Simulation summary

Q: What does DFT (PBEsol) give for MnFeCo (space group Fmm2) (remark: doubtful)?
A: The E<sub>f</sub> is 0.10 eV atom⁻¹.

Task: estimate the DFT (r2SCAN) result for Ge<sub>2</sub>Sb<sub>2</sub>Se<sub>5</sub> (space group Cm) (remark: doubtful: it includes the strain energy of another functional's geometry).
Answer: E<sub>f</sub> -0.17 eV atom⁻¹

In the lab, ThSiO4 (I41/amd) shows a formation enthalpy of -2117.5 kJ/mol (thorite, 298.15 K).
Q: What does DFT (LDA) give for ThSiO<sub>4</sub> (space group I4<sub>1</sub>/amd)?
A: The E<sub>f</sub> is -3.70 eV atom⁻¹.

Task: estimate the MACE-MPA-0 (machine-learned potential) result for a 2D slab of Mo₂ReS₅Se (space group No. 8) (1L nanosheet) (remark: doubtful: it includes the strain energy of another functional's geometry).
Answer: E<sub>f</sub> -0.67 eV atom⁻¹

Q: What does RPBE give for ordered Ga<sub>0.75</sub>Al<sub>0.125</sub>In<sub>0.125</sub>P (space group Pm)?
A: The E<sub>f</sub> is -0.42 eV atom⁻¹.

Q: What does PBE+D3(BJ) give for GeSiN<sub>2</sub>O (space group Cm) (remark: doubtful: it includes the strain energy of another functional's geometry)?
A: The E<sub>f</sub> is -1.08 eV atom⁻¹.

Task: estimate the DFT (PBEsol) result for Cd<sub>2</sub>HfSnO<sub>6</sub> (space group R3).
Answer: E<sub>f</sub> -2.04 eV atom⁻¹

Q: What does DFT (LDA) give for ordered Al<sub>0.5</sub>In<sub>1.5</sub>O<sub>3</sub> (space group R3)?
A: The E<sub>f</sub> is -2.28 eV atom⁻¹.

Task: estimate the DFT (r2SCAN) result for ordered PbBiFeZr<sub>0.5</sub>Ti<sub>0.5</sub>O<sub>6</sub> (space group C2) (remark: not the ground state).
Answer: E<sub>f</sub> -2.05 eV atom⁻¹

Task: estimate the LAK result for MgSnZn<sub>6</sub>O<sub>8</sub> (space group Cm) (remark: doubtful: it includes the strain energy of another functional's geometry).
Answer: E<sub>f</sub> -1.79 eV atom⁻¹

In the lab, NbS2 (phase not stated) shows a formation enthalpy of -356 kJ/mol (298.15 K).
Task: estimate the PBE+D3(BJ) result for 3R-NbS<sub>2</sub>.
Answer: E<sub>f</sub> -1.19 eV atom⁻¹

Q: What does DFT (r2SCAN) give for Co3NiGe2 (space group Pm)?
A: The E<sub>f</sub> is -0.09 eV atom⁻¹.